First-principles data

Q: What does r2SCAN meta-GGA give for the (0001) surface of Fe in R-3m (19.3 Å film)?
A: The electron work function is 5.22 eV.
Measurements on Fe (α, Im-3m) find a work function of 4.5 eV (polycrystal, Richardson value with fitted prefactor, thermionic emission).

Q: What does r²SCAN+D3(BJ)-ATM give for the (11-20) face of Ga3N2P in P3m1 (film 6.8 angstroms in thickness)?
A: The ionization energy is 5.39 eV.

Task: estimate the HSE12s result for ZnSe in Pmmn.
Answer: computed lowest direct band-gap energy E_dir 2.585 eV
Experiment gives ZnSe (cubic, F-43m) a band gap of 2.6 eV.

Q: What does r2SCAN meta-GGA give for the (100) face of CsRbH2Cl4 in I422 (film 10.7 angstroms in thickness)?
A: The electron affinity χ is 1.17 eV.

Q: What does r2SCAN meta-GGA give for Sb4SiSe4S4 in Imm2?
A: The median energy of optical transitions is 3.573 eV and the Sb4SiSe8–Sb4SiS8 mixing energy (F-43m endmembers as reference) is 3.579 meV per atom.

Task: estimate the SG4 result for a substitutional lanthanum impurity at the yttrium site in Y2PdGa in Fm-3m (1 out of 16) (remark: doubtful: it includes the strain energy of another functional's geometry).
Answer: energy of substitution 0.43 eV

Task: estimate the DFT (PBEsol) result for Ba2SiSSe3 in P21/m.
Answer: enthalpy of formation -1.52 eV atom⁻¹

Q: What does r2SCAN meta-GGA give for a neutral O interstitial in MgLa2Y in I-4m2 (36-atom cell)?
A: The DOS near E_F (about ±0.4 eV) is 1.265 states/eV per atom.

Task: estimate the r2SCAN meta-GGA result for the (010) surface of GaAl3N2P2 in Cm (5.2 Å film).
Answer: computed band gap 1.83 eV

Task: estimate the r2SCAN meta-GGA result for the (010) face of PtPdSi in Amm2 (film 3.7 angstroms in thickness).
Answer: surface energy 1.83 J/m^2

Task: estimate the r2SCAN meta-GGA result for the (001) face of Ag4Al7 in C2/m (film 13.1 angstroms in thickness).
Answer: electron work function 4.34 eV

Task: estimate the HSE06 hybrid DFT result for a substitutional tellurium impurity at the selenium site in Bi2O2Se in I4/mmm (20% Te doping).
Answer: length of lattice vector a 3.898 angstrom, c 12.35 angstrom, avg. dopant–NN distance (20 neighbors) 3.580 angstrom and atomic volume change ΔΩ/Ω_0 1.992 %